{"compound": "monoclinic HfO2", "system": "nickel interstitial migration, doubly positive", "method": "HSE06 hybrid DFT", "remark": "At the highest saddle the closed shell isn't the lowest electronic state; If the spin changes on the way, to 2 unpaired electrons, the barrier in r2SCAN could be as low as 3.27 eV; If the spin changes on the way, to 2 unpaired electrons, the barrier in HSE06 could be as low as 3.10 eV; this method missed its lab check", "migration barrier (within the (1 0 0) plane) [eV]": 3.91}
{"compound": "ZnS", "system": "Cl migration by the interstitial mechanism, zinc-blende, charge +1", "method": "HSE06 hybrid DFT", "remark": "In earlier runs, with structures that HSE06 relaxed itself, its barrier was 0.89 eV, so r2SCAN's may not suit this or the later methods; this method missed its lab check", "migration barrier (in all three dimensions) [eV]": 0.73}
{"compound": "α-quartz SiO2", "space_group": "P3221", "system": "zinc interstitial migration, doubly positive", "method": "r2SCAN meta-GGA", "migration barrier (along [0 0 1]) [eV]": 0.10, "upper bound on the migration barrier (in all three dimensions) [eV]": 1.31}
{"compound": "bulk 2H-WSe2", "space_group": "P63/mmc", "system": "oxygen interstitial migration, net charge 0", "method": "HSE06 hybrid DFT", "migration barrier (within the (0 0 1) plane) [eV]": 1.78}
{"compound": "BN", "space_group": "F-43m", "system": "C migration by the interstitial mechanism, zinc-blende, charge +2", "method": "r2SCAN meta-GGA", "migration barrier (in all three dimensions) [eV]": 1.47}
{"compound": "bixbyite Sc2O3", "system": "oxygen vacancy hopping, doubly positive", "method": "RPA+ on r²SCAN's orbitals", "remark": "not checked against measurements", "migration barrier (one hop, over the second shortest distance, 2.74 Å) [eV]": 1.29}
{"compound": "anatase TiO2", "space_group": "I41/amd", "system": "boron interstitial migration, triply positive", "method": "r2SCAN meta-GGA", "migration barrier (in all three dimensions) [eV]": 1.16}
{"compound": "diamond-cubic Si", "system": "tantalum interstitial migration, singly positive, unpaired electrons: 2", "method": "RPA+ on HSE06's orbitals", "migration barrier (in all three dimensions) [eV]": 2.40}
{"compound": "BAs", "system": "C migration by the interstitial mechanism, zinc-blende, charge 0, unpaired electrons: 2", "method": "HSE06 hybrid DFT", "remark": "If the spin changes on the way, to 0 unpaired electrons, the barrier in r2SCAN could be as low as 0.84 eV; If the spin changes on the way, to 0 unpaired electrons, the barrier in HSE06 could be as low as 0.78 eV; this method missed its lab check", "migration barrier (in all three dimensions) [eV]": 1.05}
{"compound": "monoclinic ZrO2", "system": "vacancy-assisted diffusion of substitutional magnesium on zirconium sites, net charge -6", "method": "RPA+ on HSE06's orbitals", "remark": "The guest and the vacancy have formal charges of one sign, so they may repel, and be kept together only by the definition; this method missed its lab check", "migration barrier (along [0 0 1]) [eV]": 1.97}
{"compound": "Y2Mn2O7", "space_group": "Fd-3m", "system": "O migration by the vacancy mechanism, charge: -2, path: the easiest", "method": "HSE06 on a learned potential's paths", "migration barrier [eV]": 0.84}
{"compound": "zincblende CdTe", "system": "antimony interstitial migration, singly positive", "method": "RPA+ on r²SCAN's orbitals", "remark": "The search reached its limit of time before it had tried every likely hop, so a lower path is likelier than usual; r2SCAN's gap at that k-point is only 0.37 eV in one structure, and the RPA is unsure at small gaps; this method missed its lab check", "migration barrier (in all three dimensions) [eV]": 0.59}
{"compound": "BeO", "system": "Fe migration by the interstitial mechanism, wurtzite, charge 0, unpaired electrons: 2", "method": "r2SCAN meta-GGA", "remark": "this method missed its lab check", "migration barrier (within the (0 0 1) plane) [eV]": 0.56}
{"compound": "LiF", "system": "F migration by the vacancy mechanism, rock-salt, charge +1", "method": "r2SCAN meta-GGA", "migration barrier (one hop, over the shortest distance, 2.82 Å) [eV]": 0.84}
{"compound": "Cu3Au-type Ni3Pt", "system": "nickel vacancy hopping, path: the easiest", "method": "r²SCAN on a learned potential's paths", "migration barrier [eV]": 1.06}
{"compound": "rocksalt KF", "system": "potassium vacancy hopping, singly negative", "method": "CCSD(T) embedded in RPA+", "migration barrier (one hop, over the shortest distance, 3.76 Å) [eV]": 0.77}
{"compound": "delta2-MoN", "system": "nitrogen vacancy hopping, path: the easiest", "method": "r²SCAN on a learned potential's paths", "migration barrier [eV]": 1.93}
{"compound": "AlAs", "space_group": "F-43m", "system": "Sc migration by the vacancy mechanism, zinc-blende, on Al's site, paired with a vacancy of Al, charge -3", "method": "HSE06 hybrid DFT", "migration barrier (in all three dimensions) [eV]": 1.83, "top of the highest hop in which the guest moves [eV]": 0.43}
{"compound": "wurtzite GaN", "system": "silicon interstitial migration, doubly positive", "method": "CCSD(T) embedded in RPA+", "remark": "In r2SCAN a form with the displaced host atom further from the guest, or the host further rearranged, lies up to 0.3 eV below the lowest compact form; this method missed its lab check", "migration barrier (within the (0 0 1) plane) [eV]": 1.19}
{"compound": "orthorhombic Si2N2O", "space_group": "Cmc21", "system": "ruthenium interstitial migration, singly positive, unpaired electrons: 3", "method": "r2SCAN meta-GGA", "migration barrier (along [0 0 1]) [eV]": 0.60}
{"compound": "ordered ferroelectric HfZrO4", "space_group": "Pc", "system": "cobalt interstitial migration, net charge 0, unpaired electrons: 1", "method": "HSE06 hybrid DFT", "migration barrier (along [1 0 0]) [eV]": 1.67}
{"compound": "Ag3 P1 S4", "space_group": "P-43n", "system": "silver interstitial migration, ion charge: 1, path: the easiest", "method": "r²SCAN on a learned potential's paths", "migration barrier [eV]": 0.13}
{"compound": "zincblende ZnTe", "space_group": "F-43m", "system": "vacancy-assisted diffusion of substitutional silicon on zinc sites, net charge 0", "method": "r2SCAN meta-GGA", "migration barrier (in all three dimensions) [eV]": 1.91, "top of the highest hop in which the guest moves [eV]": 1.91}
{"compound": "wurtzite AlN", "space_group": "P63mc", "system": "germanium interstitial migration, net charge +4", "method": "r2SCAN meta-GGA", "remark": "In r2SCAN a form with the displaced host atom further from the guest, or the host further rearranged, lies up to 0.5 eV below the lowest compact form", "migration barrier (within the (0 0 1) plane) [eV]": 2.42, "upper bound on the migration barrier (in all three dimensions) [eV]": 2.76}
{"compound": "tetragonal SrTiO3", "system": "strontium vacancy hopping, doubly negative", "method": "HSE06 hybrid DFT", "remark": "In 80 sites r2SCAN's value is 4.28 eV, so it may not be converged with the cell's size; r2SCAN's value in the smaller cell, where this and the later corrections are taken, differs from the larger cell's by 0.20 eV; not checked against measurements", "migration barrier (one hop, over the second shortest distance, 3.91 Å) [eV]": 3.88}
{"compound": "diamond-cubic Ge", "system": "molybdenum interstitial migration, singly positive, unpaired electrons: 1", "method": "RPA+ on r²SCAN's orbitals", "remark": "The search reached its limit of time before it had tried every likely hop, so a lower path is likelier than usual; The program warned of excitonic_instability at the lowest form or on the highest hop, so an electronic state may not be the lowest; If the spin changes on the way, to 3 unpaired electrons, the barrier in r2SCAN could be as low as 0.68 eV; If the spin changes on the way, to 5 unpaired electrons, the barrier in r2SCAN in the smaller cell could be as low as 0.83 eV; r2SCAN's gap at that k-point is only 0.41 eV in one structure, and the RPA is unsure at small gaps", "migration barrier (in all three dimensions) [eV]": 1.19}
{"compound": "rocksalt MgS", "space_group": "Fm-3m", "system": "magnesium vacancy hopping, ion charge: 2, path: the easiest", "method": "HSE06 on a learned potential's paths", "migration barrier [eV]": 1.13}
{"compound": "4H-SiC", "space_group": "P63mc", "system": "nitrogen interstitial migration, singly negative", "method": "r2SCAN meta-GGA", "migration barrier (within the (0 0 1) plane) [eV]": 2.48, "upper bound on the migration barrier (in all three dimensions) [eV]": 3.24}
{"compound": "ordered zincblende InGaAs2", "system": "vacancy-assisted diffusion of substitutional sulfur on arsenic sites, doubly positive", "method": "RPA+ on r²SCAN's orbitals", "remark": "The search reached its limit of time before it had tried every likely hop, so a lower path is likelier than usual; The guest and the vacancy have formal charges of one sign, so they may repel, and be kept together only by the definition; this method missed its lab check", "migration barrier (along [0 1 0]) [eV]": 2.29}
{"compound": "C", "space_group": "Fd-3m", "system": "Sb migration by the interstitial mechanism, diamond-cubic, charge +1, unpaired electrons: 2", "method": "HSE06 hybrid DFT", "remark": "The final single points moved r2SCAN's barrier by +0.16 eV, so it depends on the k-points, or on which electronic state a run finds; If the spin changes on the way, to 0 unpaired electrons, the barrier in r2SCAN could be as low as 5.20 eV; If the spin changes on the way, to 0 unpaired electrons, the barrier in HSE06 could be as low as 5.27 eV", "migration barrier (in all three dimensions) [eV]": 6.43}
{"compound": "θ-Al2O3", "system": "nickel interstitial migration, net charge 0", "method": "RPA+ on HSE06's orbitals", "remark": "this method missed its lab check", "migration barrier (along [0 1 0]) [eV]": 0.43}
{"compound": "Ni3(BO3)2", "space_group": "Pnnm", "system": "Ni migration by the vacancy mechanism, charge: 2, path: the easiest", "method": "HSE06 on a learned potential's paths", "migration barrier [eV]": 1.80}